DFT results

Task: estimate the r2SCAN meta-GGA result for iron diffusion by exchange with a vacancy in Mo2C (dimolybdenum carbide) [Pbcn] (substituting for Mo, with an Mo vacancy partner, cell setting a < c < b).
Answer: Q_B(Fe, TS) from Bader charge analysis 0.68 e, Fe magnetic moment at the saddle point 2.76 Bohr magnetons, transition-state relaxation volume -4.7 Å3 and closest Fe-C contact in the saddle-point configuration 2.03 angstrom

Task: estimate the rev-vdW-DF2 result for the dissociation of adsorbed Al(CH3)3 into adsorbed Al(CH3)2 and adsorbed CH3 on Rh(111) bearing 1.3 acetylacetonate ligands per nm² (1.57 nm² cell, acac: acetylacetonate) (remark: this method missed its lab check on clean surfaces' barriers; the clean surface's cell may differ in width; the top lies below the separated reactants or products).
Answer: ΔΔE_TS (covered − clean, each vs. gas phase) 0.04 eV

Q: What does HSE06 hybrid DFT give for V_O near the interfaces of a HfO2/SiO2 bilayer on Si(001) (0.4 Å into the amorphous SiO2 from interface 3, the second interface of SiO2 with HfO2, at a site bonded to 2 Hf + 1 Si, Fermi level at the VBM of Si, against O2 molecules) (remark: one site in one model; not checked against measurements)?
A: The ΔE_f, charge state +1 is 6.89 eV and the ΔE_f, charge state 0 is 5.46 eV.

Task: estimate the r²SCAN on HSE06 geometries result for a fluorine–vacancy defect pair (FO–VO) in hexagonal lanthanum oxide (charge -1, spin 1, on the O site with 6 La at a mean 2.73 Å and the O site with 4 La at a mean 2.39 Å, about Cs symmetry, nucleus: F with 6 La at 2.67 to 2.95 Å and 3 O at 2.96 to 3.06 Å, part of the defect, 4.91 Å from the atom with the most spin) (remark: in a test radical the isotropic part was over 25% off the all-electron value).
Answer: isotropic ¹⁹F hyperfine coupling constant 33.2 MHz and ¹⁹F axial hyperfine parameter (A∥ − a_iso)/2 6.48 MHz